Simulation summary

At the r²SCAN+SOC level, the (110) surface of TaV2Ru (F-43m) (4.3 Å film) shows a work function of 4.49 eV.
At the PBEsol level, a (11-20)-oriented surface of HfTe (P-6m2) (d_slab = 11.1 Å) shows a work function of 3.60 eV.
According to HSE06, a (100)-oriented surface of Lu2Ni2In (P4/mbm) (d_slab = 10.8 Å) has a work function of 3.10 eV.
At the OFR2 level, a (001)-oriented surface of RhGa4 (P-42_1c) (d_slab = 9.7 Å) shows a work function of 4.39 eV.
At the HSE06 level, a (10-10)-oriented surface of Nb2Ni3Si (P6_3/mmc) (d_slab = 8.3 Å) shows a work function of 4.08 eV.
At the HSE06 level, a (10-11)-oriented surface of hexagonal close-packed Ru (d_slab = 4.1 Å) shows a work function of 5.05 eV. Measurements on Ru (hcp, P63/mmc) find a work function of 4.71 eV (298 K).
At the PBEsol level, the (001) surface of Pd5AuAl6 (P2/m) (13.0 Å film) shows a work function of 4.81 eV.
At the HSE03 level, a (101)-oriented surface of RhNi4Al5 (P4/mmm) (d_slab = 8.5 Å) shows a work function of 4.23 eV.
At the HSE06 level, a (010)-oriented surface of Ga5Ge (Cmmm) (d_slab = 11.9 Å) shows a work function of 4.34 eV.
According to PBEsol, a (110) film of WRu3Al2 (about 8 Å thick ({110} on the underlying cubic axes)) has a work function of 4.91 eV.
According to HSE06, a (10-10)-oriented surface of LaCuGa (P-62m) (d_slab = 6.1 Å) has a work function of 2.51 eV.
According to r²SCAN+D3(BJ)+SOC, a (101)-oriented surface of WIr5Al4 (P4/mmm) (d_slab = 11.4 Å) has a work function of 4.04 eV.